Computed values

compound; symmetry; case; functional; remark; result
rhombohedral GeTe; -; B substituting for Te; r2SCAN+rVV10 with HSE06 band edges + a hydrogenic model with r2SCAN's band mass; "spin-orbit coupling matters here, and is left out; this method missed its lab check"; "ε(0/-1) − Ev 0.00 eV; Ec − ε(0/-1) 0.72 eV; ε(-1/-2) − Ev 0.00 eV; Ec − ε(-1/-2) 0.72 eV; ε(-2/-3) − Ev 0.01 eV; Ec − ε(-2/-3) 0.71 eV"
2H-MoSe2 (P63/mmc) with V on 12.5% of the Mo sites (2.0×10²¹ cm⁻³); -; bulk layered crystal, periodic array of neutral dopants, at the undoped r2SCAN+rVV10 lattice, no spin-orbit coupling; LAK on r2SCAN+rVV10 geometries; not checked against measurements; "percentage contribution of vanadium to the conduction band minimum (CBM) 14 %; CBM exchange splitting ΔEex (minority − majority) 0.058 eV"
tetragonal (P42/nmc) HfO2 doped with 3.12 at.% C (cation basis); -; stress-free, one quasi-random Hf31CO64 cell; DFT (LDA); "not checked against measurements; the tetragonal cell is distorted, and is tetragonal only on average"; "pseudocubic lattice parameter, shortest axis 5.003 Å; length of the middle pseudocubic axis 5.035 Å; longest pseudocubic axis 5.125 Å"
gas-phase dissociative electron attachment e⁻ + CuCp(NCMe) → Cu(NCMe)⁻ (as loosely held pieces) + Cp; -; NCMe: acetonitrile; B2GP-PLYP-D3(BJ)//ωB97X-D3(BJ); not checked against measurements; thermochemical reaction threshold ΔE(0 K) 2.46 eV
3C-SiC; -; Ge in an interstitial position, in the lowest form on its migration path; DD-r2SCAN; "a rival form or path lies close; not checked against measurements"; defect relaxation volume for q = 0 24.0 Å3
gas-phase reaction TaF4(OEt) → TaF4 + OEt; -; -; a collision-limit estimate on PBE0-D3(BJ); not checked against measurements; "log₁₀ of the upper-bound high-pressure-limit rate coefficient in s⁻¹ at 200 °C -27.6; log₁₀ of the upper-bound high-pressure-limit rate coefficient in s⁻¹ at 300 °C -19.3; log₁₀ of the upper-bound high-pressure-limit rate coefficient in s⁻¹ at 400 °C -13.5"
transition state of the gas-phase silylation Mo((CH3)3CN)2(N(CH3)2)2 + Si2H6 → Mo((CH3)3CN)2(N(CH3)2)(SiH3) + SiH3N(CH3)2; -; singlet path; ωB97X-D3(BJ); -; "forming Si–N bond length 1.91 Å; Mayer's bond order for the nascent silicon-nitrogen bond 0.61"
polar orthorhombic (Pca21) Hf0.5Zr0.5O2 with Si on 6.25% of the cation sites; -; (111) film at -1% biaxial strain, one quasi-random Hf15Zr15Si2O64 cell, uniform polarization reversal through the tetragonal structure; HSE06 on r2SCAN+rVV10 geometries; "not checked against measurements; the path passes a structure below both polar states; the tetragonal structure is distorted"; polarization reversal barrier 15.1 meV per formula unit
slab model of the orthorhombic Pca21 ZrO2 (011) surface (free-standing, 8 cation layers); -; polar axis c, at +3% biaxial strain, bare, faces named by its polarization as cut; one-shot HSE06 on r2SCAN+rVV10 orbitals and geometries; not checked against measurements; energy of the bulk counterpart under the same strain above the strain-free bulk P21/c phase 125.2 meV per cation
splitting of CH2CHCH* into C2H2* and CH2* on the NiSi2(111) surface with silicon as the outermost layer; -; -; r2SCAN+rVV10//rev-vdW-DF2; not checked against measurements; surface reaction energy ΔE, each adsorbate in its own cell 0.99 eV
the gas-phase dissociative ionization e⁻ + AgCl(NH3) → Ag(NH3) + Cl⁺ + 2 e⁻; -; -; CCSD(T)//ωB97X-D3(BJ); not checked against measurements; thermochemical reaction threshold ΔE(0 K) 17.10 eV
a-In–Ga–Zn–O with cation ratio In:Ga:Zn = 1:1:2; -; "O atom (of a hydroxyl; neighbours In at 2.17 Å (which has 5 O), Zn at 2.26 Å (6 O), In at 2.27 Å (5 O); H at 0.971 Å; 0.97 Å from the defect) at interstitial H (charge +1; as a hydroxyl; nearest metals In at 2.5 Å, In at 2.6 Å, Zn at 2.7 Å, In at 2.8 Å and Zn at 2.8 Å)"; r2SCAN ΔSCF; "a learned potential made the glass; without the cell's charged background, about 0.2 eV higher per unit of positive charge"; O 1s core-level shift (CLS) from the mean O binding energy in the pristine film 1.35 eV
isolated Ni adatom on Ir(111); -; -; r2SCAN+rVV10; "this method missed its lab check on barriers; functionals disagree on its spin"; lowest hopping diffusion barrier 0.258 eV
aqueous-phase reaction of HF2⁻ with GeF3-GeH3 (Ge cluster model) that breaks the Ge-Ge bond; -; 3 further explicit waters, etchant at 1 mol/L, an alternative to the lowest path found, associative path; PBE0-D3(BJ)/SMD//B3LYP-D4; "this method missed its lab check; rough, as a constrained structure stands in for a saddle; ωB97M-V's barriers for Ge and SiGe are far above those from measured etch rates"; overall free-energy barrier ΔG‡ (25 °C, largest climb from the reactants or any earlier minimum) 139.9 kJ/mol
a-In–Ga–Zn–O with cation ratio In:Ga:Zn = 10:1:1; -; "In atom (bonded to 6 O; 2.61 Å from the defect) at interstitial H (charge +1; as a hydroxyl; nearest metals Zn at 2.4 Å, In at 2.6 Å, Ga at 2.6 Å, In at 2.7 Å and In at 2.8 Å)"; DFT-r2SCAN; "such values missed their lab check, which had only other elements; a learned potential made the glass; the sign means little, as η is near 1"; "¹¹⁵In nuclear quadrupole coupling constant (C_Q) -123 MHz; electric-field-gradient (EFG) asymmetry η 0.95"
the gas-phase dissociation MoO2EtCl⁻ → MoO2Cl⁻ + C2H5; -; -; ωB97M-V//ωB97X-D3(BJ); "not checked against measurements; a ground state's spin is unsure"; dissociation energy (T = 0 K) 2.49 eV
interstitial F in non-crystalline In-Ga oxide of metal ratio In:Ga = 3:1; -; at a site where it rests at charge -1 as a fluoride ion, with F bonded to In at 2.09 Å, In at 2.34 Å, In at 2.37 Å, Fermi level at the conduction band minimum, against ½F2; HSE06 (relaxed in HSE06); "a learned potential made the glass; not checked against measurements; one site in one model; includes a lasting rearrangement of the glass"; E_f (q = -1) -2.90 eV
CH2CH(O)CHCH* on Mo(110); -; -; rev-vdW-DF2; -; "net Bader charge of the adsorbate -1.98 e; ΔΦ (after minus before adsorption) at one adsorbate per 1.12 nm² -0.54 eV; highest harmonic wavenumber of the adsorbate 2973 cm-1"
gas-phase reaction Ir(hfac)(C2H4)2 + NH3 → Ir(NH2)(C2H4)2 + Hhfac; -; hfac: hexafluoroacetylacetonato; ωB97M-V//PBE0-D3(BJ); not checked against measurements; "ΔH_rxn at 298 K 183.8 kJ/mol; ΔGr at 298 K and 1 bar 166 kJ/mol; ΔGr at 500 K and 1 bar 153 kJ/mol; ΔGr at 700 K and 1 bar 139 kJ/mol"
cubic BAs; F-43m; Al substituting for B, neutral, 1e20 defects/cm³; r2SCAN + T-matrix and Boltzmann transport; this method missed its lab check; "LTC at room temperature with a 20 nm boundary MFP 19.0 W/m-K; LTC at room temperature with a 100 nm boundary MFP 53.3 W/m-K; LTC at room temperature with a 1000 nm boundary MFP 115 W/m-K"
CaPdPb; Pnma; r2SCAN structure, axes b < a < c; HSE06 + Boltzmann transport with a constant mean free path; the same calculation in r2SCAN missed its lab check; "1/(e·abs(mean RH)) at 295 K 2.56 ×10²² cm⁻³; carrier Hall mobility normalised to a mean free path of 1 nm at 295 K 1.18 cm²/Vs"
gas-phase dissociation GaMe2(NiPr2)⁻ → GaMe2 + NiPr2⁻; -; -; ωB97M-V//ωB97X-D3(BJ); "not checked against measurements; the ion is at best metastable"; dissociation energy (T = 0 K) 2.37 eV
In atom adsorbed on divacancy-defective free-standing graphene; -; -; r2SCAN+rVV10; this method missed its lab check; "E_ads at the most favorable site, referenced to the isolated atom, positive for binding 2.47 eV; penetration transition-state energy vs. free atom -1.52 eV; adsorption energy at the most stable site relative to bulk In, negative if more stable than the bulk 0.17 eV; transition-state energy of through-layer migration, bulk indium as reference 1.13 eV; energy at the global minimum site vs. adatom on the pristine sheet -1.53 eV; energy of the penetration transition state referenced to the adatom on the pristine sheet -0.58 eV"
NH2/NH-terminated amorphous Si3N4 (4.3 NH2/nm², 4.3 NH/nm²); -; "reaction [C5H7O2]* + RuCp2 → C5H5* + [C5H7O2]Ru(C5H5) (RuCp2 = bis(cyclopentadienyl)ruthenium) at a full inhibitor layer of acetylacetone (enol) (bound by Hacac + NH2* → C5H7O2* + NH3; 3.4 per nm²), 1.16 nm² cell"; rev-vdW-DF2//r2SCAN+rVV10; "not checked against measurements; from a constrained structure, not a true saddle; its edge-sharing tetrahedra may be unusually reactive; one patch of a glass that a learned potential made; the slab has a lower form"; "ΔETS (vs. separated reactants) 6.37 eV; reaction barrier from the adsorbed state 6.92 eV"
wet-etch step in which HF and H3O⁺ in water jointly break the Si-O bond of the SiO2 cluster model Si(OSiH3)2(OH)-OH; -; 3 further explicit waters, etchant at 1 mol/L, its parts already together, associative path; PBE0-D3(BJ)/SMD//B3LYP-D4; this method missed its lab check; "complexation free energy at 25 °C (reactant complex minus separated reactants) 20.9 kJ/mol; first transition-state free energy with respect to infinitely separated reactants (silicon–fluorine bond formation and hydrogen transfer, 25 °C) 73.2 kJ/mol; Gibbs energy change from the separated reactants to the first intermediate (adduct) at 25 °C 50.1 kJ/mol; free energy of intermediate 2 (an adduct) with respect to the isolated reactants at 25 °C 40.5 kJ/mol; Gibbs free energy change for forming the third intermediate (adduct) from the isolated reactants at 25 °C 44.2 kJ/mol; free energy ΔG of the fourth reaction intermediate referenced to infinitely separated reactants (adduct, 25 °C) 27.8 kJ/mol"
ScNiC2; P4/nmm; r2SCAN structure; HSE06 + Boltzmann transport with a constant mean free path; "the same calculation in r2SCAN missed its lab check; the mean Hall coefficient's sign depends on the scattering that is assumed"; "weak-field ordinary Hall coefficient at 295 K with the magnetic field along the a axis 0.919 ×10⁻¹⁰ m³/C; normal Hall coefficient at 295 K in a weak magnetic field parallel to c (negative for n-type conduction) 1.07 ×10⁻¹⁰ m³/C; direction-averaged ordinary low-field Hall coefficient RH at 295 K (negative for electrons) 0.969 ×10⁻¹⁰ m³/C"
single Cu adatom on a pseudomorphic Cu overlayer one atomic layer thick on Rh(111); -; -; RPBE; "not checked against measurements; the added element's arrangement is assumed"; lowest hopping diffusion barrier 0.076 eV
reaction cyclo[CH(Si)CHCHCHCH]* → (Cp)* + Si* on Si-terminated CoSi2(111); -; -; harmonic transition-state theory on RPBE//rev-vdW-DF2; -; "200 °C forward rate constant, log10(k/s⁻¹) 3.1; 300 °C forward rate constant, log10(k/s⁻¹) 4.7; 400 °C forward rate constant, log10(k/s⁻¹) 5.9; log10 of the backward rate constant in site⁻¹ s⁻¹ at 300 °C and unit coverages 10.3"
antipolar orthorhombic (Pbca) HfO2; -; clamped to the polar phase's (011) plane at -3% biaxial strain, in its own lowest orientation; DFT-r2SCAN; not checked against measurements; energy relative to the polar orthorhombic Pca2_1 film -21.9 meV per formula unit
amorphous SiO2 with 1.4 free OH per nm²; -; "etch step (*O)2SiF2 + H2O(g) → (*O)SiF2(OH) + *OH (H2O breaking the Si-O back bond; once the site has reacted with 1 HF), at the Si that starts bonded to F at 1.58, F at 1.58, O at 1.59 and O at 1.60 Å, whose 1.60 Å bond breaks, 1.45 nm² cell"; r2SCAN+rVV10; "one patch of a glass that a learned potential made; one site of one small amorphous model; the surface is metastable, as it has a lower form"; "theoretical electronic gap of the starting thin slab model, counting surface states 5.88 eV; theoretical HOMO–LUMO gap of the thin slab at the transition state, including surface states 5.83 eV; theoretical E_gap (thin slab, incl. surface states, products adsorbed) 5.93 eV"
amorphous In-Ga-Zn oxide (In:Ga:Zn = 2:1:1); -; "O atom (bonded to 1 In and 2 Ga; 3.19 Å from the defect) at interstitial H (charge -1; as H on metal; nearest metals Zn at 1.6 Å, In at 1.8 Å, In at 3.2 Å, In at 3.4 Å and Ga at 3.5 Å)"; DFT-r2SCAN; "such values missed their lab check; a learned potential made the glass; usually not the lowest form at this charge; includes a lasting rearrangement of the glass"; "C_Q (e²qQ/h) of ¹⁷O 4.45 MHz; electric-field-gradient (EFG) asymmetry η 0.67"
H-terminated Si(100)-(2×1) (one H per dimer atom) after addition of 0.8 HCl per nm²; -; recoil ejection of SiH2 from the surface, kick along the outward normal to the group SiH2 as a whole, which has 2 Si-Si bonds to the surface and whose Si lies 1.78 Å below the highest atom, 1.18 nm² cell at 0 K, one trajectory after a recoil of 6.438 eV; r2SCAN molecular dynamics; -; restoring force on the SiH2 group at t = 220.36 fs 0.02 eV/Å